Simulation summary

Q: What does r2SCAN with HSE06 band edges give for W on Ga's site in GaAl3P4 [P-43m] (an ordered alloy, with the pure elements as reservoirs) (remark: not checked against measurements)?
A: The formation energy (E_F = E_g/2) is 3.08 eV and the most stable charge state with the Fermi level at midgap is 1 e.

Task: estimate the PBEsol ΔSCF on HSE06 geometries result for a Si atom (bonded to 2 O at 1.58 to 1.64 Å and 2 N at 1.74 to 1.77 Å; bonded to the added O; 2.0 Å into the amorphous Si4O5N2 from the interface) at a Si dangling bond (backed by two N and one O) with added O (charge -1; 2.7 Å into the amorphous Si4O5N2 from the interface) in a stack of Si4O5N2/Si(001) stack (remark: atoms' shifts narrowly missed their lab check; one small model of the interface; the frozen core made Si's shifts 12% too large in test molecules).
Answer: Si 2p chemical shift relative to the same atom in the absence of the defect -0.41 eV, initial-state term of ΔE_B(Si 2p) relative to the same atom in the defect-free model -0.51 eV and final-state term of ΔE_B(Si 2p) relative to the same atom in the defect-free model 0.10 eV

Task: estimate the r2SCAN+rVV10 result for the ligand transfer Cl* + Zn(C2H5)2 → C2H5* + ZnCl(C2H5), which hands C2H5 to a top Mg atom (originally bonded to 5 Cl) on MgCl2(10-14) (1.56 nm² cell) (remark: the saddle may be that of another motion).
Answer: QTAIM charge of the reacting Cl atom in the transition state -0.88 e, QTAIM charge of the reacting Zn atom in the transition state 0.94 e and QTAIM charge of the reacting C atom in the transition state -0.57 e

Q: What does RPBE//rev-vdW-DF2 give for CH2OH adsorbed on Ru(10-15) precovered with trimethylenemethane at 2.2 per nm² (1.35 nm² cell, tmm: trimethylenemethane) (remark: the same calculation in rev-vdW-DF2 missed its lab check on clean surfaces; the layer rearranges into a lower form than its reference; the search may have missed a lower arrangement of the layer)?
A: The ΔE_f (vs. CH4(g), H2O(g), H2(g)) is 1.58 eV and the adsorption energy relative to that on the clean surface (positive = destabilized) is 0.43 eV.

Q: What does HSE06-D3(BJ)//r2SCAN+rVV10 give for the reaction Si-H* + NiCp2 → Si-Ni(C5H5)* + CpH (ligand exchange on a hydrogen-ended surface) on Si(100)-(2×1):H, one H per surface dimer atom (slab model with a 1.18 nm² lateral cell) (remark: not checked against measurements)?
A: The pre-reaction adsorption energy, negative when bound is -0.60 eV, the E_rxn (separated products vs. separated reactants) is 0.30 eV and the energy change from separated reactants to products still adsorbed on the surface is 0.33 eV.

Q: What does r2SCAN meta-GGA give for the Mn_Ir-N_i pair in iridium [Fm-3m, No. 225] (108-site supercell, pair distance 1.80 Å, no shared host neighbors, N coordinated to 3 Ir) (remark: the functionals find different magnetic states)?
A: The atomic magnetic moment of manganese is 3.04 μ_B and the atomic magnetic moment of nitrogen is 0.08 μ_B.

Q: What does HSE06 hybrid DFT give for a vacancy on the Y sublattice neighboring a N-for-O substitution in cubic yttrium sesquioxide (charge -1, spin 1/2, on the Y site with 6 O at a mean 2.28 Å, about C1 symmetry, nucleus: Y with 5 O at 2.25 to 2.30 Å and 1 N at 2.41 Å, 2.41 Å from the atom with the most spin) (remark: this charge is never the stable one)?
A: The local spin population from Voronoi analysis is 0.005 electrons, the atomic s spin population ρ_s (PAW sphere) is -0.001 electrons, the p-orbital spin population in the atom's PAW sphere is -0.001 electrons, the d-orbital spin population in the atom's PAW sphere is 0.006 electrons and the f-orbital spin population in the atom's PAW sphere is 0.002 electrons.

Q: What does RPBE on rescaled r2SCAN geometries give for a freestanding 1.86 nm (0001) film of titanium [P63/mmc, No. 194] (8-atomic-layer-thick film) (remark: this method missed its lab check on elements' work functions)?
A: The work function is 3.98 eV.